Computed values

* LaCoNiAs2, thin (100)-oriented layer, thickness t ≈ 8 Å: HSE06 hybrid DFT (remark: doubtful) work function φ 4.10 eV
* Fe2Pd3Ni (No. 12), (100) face, 11.8 Å thick: BEEF-vdW work function φ 4.51 eV
* AgS2 (No. 205), (001) face, 9.2 Å thick: DFT-LDA work function φ 5.34 eV
* Li2NiO3 (No. 12), (010) face, 4.2 Å thick: EV93 work function φ 4.74 eV
* FeCo4 (I4/m), (101) surface, 7.6 Å film: r2SCAN meta-GGA work function φ 4.30 eV
* PdCu3Ga3 (No. 176), (0001) face, 8.3 Å thick: r2SCAN meta-GGA work function φ 4.68 eV
* YIr4Ga6 (I-42m), (001) surface, 4.6 Å film: DFT-LDA (remark: doubtful) work function φ 4.87 eV
* SrAuCuGe2 (I-4m2), (100) surface, 4.3 Å film: r2SCAN meta-GGA work function φ 3.64 eV
* W4Ir5Zn (No. 123), (101) face, 11.0 Å thick: HSEsol work function φ 4.51 eV
* TiNi4P2 (No. 136), (001) face, 3.5 Å thick: r²SCAN+rVV10 work function φ 4.83 eV
* NbW4S5Se5, Bi substituting for Se (site 1 of 5) in a sheet, 1 in 10: DFT-LDA (remark: doubtful) work function φ 5.35 eV
* SrRhNiSb2 (No. 129), (100) face, 4.5 Å thick: HLE17 (remark: doubtful: the k-mesh, or the interpolation on it, may be too coarse) work function φ 4.40 eV
* Mg5Pt3 (No. 140), (101) face, 11.7 Å thick: rMS-RPBEl work function φ 3.57 eV
* Ca2LaAu2 (No. 127), (101) face, 7.6 Å thick: DFT (PBEsol) work function φ 2.95 eV
* Pd3In2Sb, thin (110)-oriented layer, about 12 Å thick, orientation given in the ordered crystal's axes, with gallium in place of the outermost indium: DFT (PBEsol) work function φ 4.53 eV
* AgBrCl, neutral Ag vacancy in a sheet, 36-atom cell: HSE06 hybrid DFT (remark: doubtful: the run may have ended in a false, metastable or unconverged electronic or spin state) work function φ 6.72 eV